Simulation summary

* orthorhombic ZnSiN2 in Pna21, (010) surface, 9.5 Å film: GGA-PBE specific surface energy 1.91 J m⁻²
* Ni2GeSi in P21, (100) surface, 9.3 Å film: revPBE (remark: doubtful: it includes the strain energy of another functional's geometry) specific surface energy 0.55 J m⁻²
* AgLi2Cl3 in #71, (0 1 0)-oriented surface, 13.1 Å slab: r2SCAN meta-GGA (remark: doubtful: it includes the strain energy of another functional's geometry) specific surface energy 0.18 J m⁻²
* distorted 1T-NbTe2, (0 1 0)-oriented surface, 3.6 Å slab: GGA-PBE specific surface energy 0.43 J m⁻²
* ZnInAlO4 in R3m, (11-20) surface, 8.2 Å film: GGA-PBE specific surface energy 1.02 J m⁻²
* Al3In3SbP2As3 in #157, (10-10)-oriented surface, 6.2 Å slab: PET-OMat-S (machine-learned potential) specific surface energy 0.52 J m⁻²
* InSc2N3 in Immm, (010) surface, 4.5 Å film: PET-MAD-S 1.6+D3(BJ) (machine-learned potential) specific surface energy 1.45 J m⁻²
* In5P4Sb in #119, (1 0 0)-oriented surface, 4.3 Å slab: optB88-vdW (remark: doubtful: it includes the strain energy of another functional's geometry) specific surface energy 0.56 J m⁻²
* Au2CdHfSn2 in R3m, (11-20) surface, 9.2 Å film: revPBE (remark: doubtful: it includes the strain energy of another functional's geometry) specific surface energy 0.90 J m⁻²
* Te2GeO6 in #14, (0 1 0)-oriented surface, 6.9 Å slab: PBE+D3 (remark: doubtful: it includes the strain energy of another functional's geometry) specific surface energy 0.70 J m⁻²
* InGa5N6 in P31m, (10-10) surface, 4.9 Å film: GGA-PBEsol specific surface energy 1.86 J m⁻²
* CoMgO2 in #31, (1 0 0)-oriented surface, 6.6 Å slab: PBE+U (remark: not the ground state; doubtful: it includes the strain energy of another functional's geometry) specific surface energy 1.39 J m⁻²
* PaSO in #216, (1 1 0)-oriented surface, 10.5 Å slab: GGA-PBEsol specific surface energy -0.74 J m⁻²
* NiCoRuSi6 in #44, (1 0 0)-oriented surface, 5.7 Å slab: r2SCAN meta-GGA (remark: doubtful: it includes the strain energy of another functional's geometry) specific surface energy 1.64 J m⁻²
* MoTi3Si2C6 in #5, (1 0 0)-oriented surface, 9.7 Å slab: GGA-PBEsol specific surface energy 1.60 J m⁻²
* eta-Sn4Au in #68, (0 0 1)-oriented surface, 13.0 Å slab: MACE-MPA-0 (machine-learned potential) specific surface energy 0.39 J m⁻²